First-principles data

Calculations on tetrakis(tert-butoxo)hafnium adsorbed on a-Si₃N₄ surface bearing 4.3 NH₂ groups and 4.3 NH groups per nm² (2.33 nm² supercell) with transition-state theory on ωB97M-V//r²SCAN+rVV10 (remark: not checked against measurements; one patch of a glass that a learned potential made; the slab has a lower form) yield an activation energy of non-dissociative desorption at 250 °C (Arrhenius) of 1.60 eV, a log10(k_des/s⁻¹) for molecular desorption at 150 °C of 5.0, a log10(k_des/s⁻¹) for molecular desorption at 250 °C of 8.6, a log10(k_des/s⁻¹) for molecular desorption at 350 °C of 11.1 and a log10(k_des/s⁻¹) for molecular desorption at 450 °C of 12.9. With transition-state theory on r²SCAN+rVV10, we obtain for (cyclopentadienyl)indium adsorbed on a-Al₂O₃ with a surface OH coverage of 7.2 per nm² (1.11 nm² supercell) (remark: not checked against measurements; one patch of a glass that a learned potential made; the adsorbed molecule has a nearly broken bond; the slab has a lower form) an activation energy of non-dissociative desorption at 250 °C (Arrhenius) of 0.87 eV, a log10 of the attempt frequency for molecular desorption in s⁻¹ at 250 °C of 16.7, a log10(k_des/s⁻¹) for molecular desorption at 150 °C of 6.3, a log10(k_des/s⁻¹) for molecular desorption at 250 °C of 8.3, a log10(k_des/s⁻¹) for molecular desorption at 350 °C of 9.7 and a log10(k_des/s⁻¹) for molecular desorption at 450 °C of 10.6. Calculations on HfI4 adsorbed on a full inhibitor layer of butylphosphonic acid (bound by BuPO3H2 + OH* → PC4H10O3* + H2O; 3.4 per nm²) on amorphous SiO2 with 4.1 OH per nm² (1.45 nm² cell) with transition-state theory on r²SCAN+rVV10 (remark: not checked against measurements; one patch of a glass that a learned potential made; the slab has a lower form; with estimated vibrations) yield an activation energy of non-dissociative desorption at 250 °C (Arrhenius) of 1.67 eV, a log10 of the attempt frequency for molecular desorption in s⁻¹ at 250 °C of 17.9, a log10(k_des/s⁻¹) for molecular desorption at 150 °C of -2.0, a log10(k_des/s⁻¹) for molecular desorption at 250 °C of 1.8 and a log10(k_des/s⁻¹) for molecular desorption at 350 °C of 4.4. With transition-state theory on optB88-vdW//r²SCAN+rVV10, we obtain for bis(cyclopentadienyl)ruthenium adsorbed on a full inhibitor layer of butanal (bound by butanal → C4H7O* + ½ H2; 3.8 per nm²) on clean Ru(0001) (1.57 nm² supercell) (remark: not checked against measurements; with estimated vibrations) an activation energy of non-dissociative desorption at 250 °C (Arrhenius) of 0.71 eV, a log10(k_des/s⁻¹) for molecular desorption at 150 °C of 7.8, a log10(k_des/s⁻¹) for molecular desorption at 250 °C of 9.4 and a log10(k_des/s⁻¹) for molecular desorption at 350 °C of 10.5. With transition-state theory on r²SCAN+rVV10, we obtain for trimethoxy(propyl)silane adsorbed on bare TiN(100) (1.16 nm² cell) (remark: not checked against measurements; crowded by its periodic images) an activation energy of non-dissociative desorption at 250 °C (Arrhenius) of 2.23 eV, a log10 of the attempt frequency for molecular desorption in s⁻¹ at 250 °C of 22.5, a log10(k_des/s⁻¹) for molecular desorption at 150 °C of -4.1, a log10(k_des/s⁻¹) for molecular desorption at 250 °C of 1.0, a log10(k_des/s⁻¹) for molecular desorption at 350 °C of 4.4 and a log10(k_des/s⁻¹) for molecular desorption at 450 °C of 6.9. Calculations on TaCl5 adsorbed on a full inhibitor layer of butanethiol (bound by BuSH → C4H9* + S* + ½ H2; 2.7 per nm²) on clean W(110) (1.48 nm² supercell) with transition-state theory on r²SCAN+rVV10 (remark: not checked against measurements; it binds more strongly between the inhibitors; rates may be too high at low temperature; with estimated vibrations) yield an activation energy of non-dissociative desorption at 400 °C (Arrhenius) of 0.70 eV, a log10 of the attempt frequency for molecular desorption in s⁻¹ at 400 °C of 16.7, a log10(k_des/s⁻¹) for molecular desorption at 250 °C of 9.9, a log10(k_des/s⁻¹) for molecular desorption at 400 °C of 11.4 and a log10(k_des/s⁻¹) for molecular desorption at 550 °C of 12.4. With transition-state theory on optB88-vdW//r²SCAN+rVV10, we obtain for CF3COOH adsorbed on clean Mo(110) (1.12 nm² supercell) (remark: not checked against measurements) an activation energy of non-dissociative desorption at 250 °C (Arrhenius) of 2.13 eV, a log10(k_des/s⁻¹) for molecular desorption at 150 °C of -6.9, a log10(k_des/s⁻¹) for molecular desorption at 250 °C of -2.0, a log10(k_des/s⁻¹) for molecular desorption at 350 °C of 1.3 and a log10(k_des/s⁻¹) for molecular desorption at 450 °C of 3.6. With transition-state theory on r²SCAN+rVV10, we obtain for (cyclopentadienyl)tris(dimethylamido)hafnium adsorbed on a full inhibitor layer of acetic acid (bound by AcOH + OH* → C2H3O2* + H2O; 6.7 per nm²) on a-HfO₂ with a surface OH coverage of 6.7 per nm² (1.19 nm² supercell) (remark: not checked against measurements; one patch of a glass that a learned potential made; with estimated vibrations) an activation energy of non-dissociative desorption at 250 °C (Arrhenius) of 0.84 eV, a log10 of the attempt frequency for molecular desorption in s⁻¹ at 250 °C of 19.1, a log10(k_des/s⁻¹) for molecular desorption at 150 °C of 9.1, a log10(k_des/s⁻¹) for molecular desorption at 250 °C of 11.0 and a log10(k_des/s⁻¹) for molecular desorption at 350 °C of 12.3.